Computed values

1. α-cristobalite SiO2(101) with 4.9 single silanols per nm², band of the bend of OH bonded to Si (mixed with the Si-O stretch of OH bonded to Si; motion of the slab's own bonds; 5 modes per cell) at the reacting site after the step O-SiMe3* + BCl3 → O-BCl2* + SiMe3Cl (earlier: SiMe3(NMe2) binds at O-H and loses NMe2 as HNMe2), 1.6 nm² cell: r2SCAN+rVV10 (remark: such values missed their lab check in r2SCAN+rVV10; the product may have lower forms) harmonic wavenumber (intensity-weighted mean) 879 cm-1